DFT results

Ga4AlAs5 (I-4m2), on the lattice of Ga4AlP5
functional: DFT (PBE)
remark: doubtful
total (electronic + ionic) dielectric constant: 12.8

Pb2Cd3ZnSe6 (P4/mmm, No. 123), at p = 1.5 GPa
functional: optB88-vdW
density of states within about 0.4 eV of the Fermi energy: 0.187 states/eV per atom

NaGe2 (P-3m1, No. 164)
functional: PET-OMAD-S (machine-learned potential)
remark: without LO-TO splitting
highest-frequency Γ mode without LO–TO splitting: 244 cm⁻¹

GeSi3O8 (Pmmm), +0.75% shear strain between [001] and [100]
functional: DFT (PBEsol)
remark: without LO-TO splitting
highest-frequency Γ mode without LO–TO splitting: 913 cm⁻¹

In2AlP3 (I-4m2, No. 119)
functional: DFT (PBE)
volume per atom: 24.4 Å³ per atom

Na6AsPO8 (P23, No. 195), at p = 7.5 GPa
functional: DFT (PBE)
remark: doubtful
hole effective mass mh* harmonically averaged over directions: 3.801 mₑ

Gd2Co2Pb (P4/mbm, No. 127)
functional: PBE+U
volume per atom: 21.4 Å³ per atom

Li2AgBi (F-43m), +1% uniaxial strain along [001]
functional: WC
density of states within about 0.2 eV of the Fermi energy: 0.066 states/eV per atom